Calculated properties

crystal, case, method, remark, min. principal electrode strain for lattice matching to the film (tensile > 0) [%], algebraically larger principal strain of the electrode made commensurate with the film (compression negative) [%]
zero-bias MIM junction of FE ZrO2(111) (Pca2_1) with Ru(0001) on both sides, "single-domain film of 8 cation planes, atomically sharp contacts to hcp ruthenium strained to match it, polarization with respect to the cubic fluorite phase", r2SCAN+rVV10, not checked against measurements, 0.4, 3.1
a shorted capacitor of wurtzite Al0.75Y0.25N (0001) between W(110) electrodes, "8 cation planes thick, ordered alloy with zigzag chains of the rarer cation, bcc W strained to fit the film, single domain", r2SCAN+rVV10, not checked against measurements, -5.4, 1.9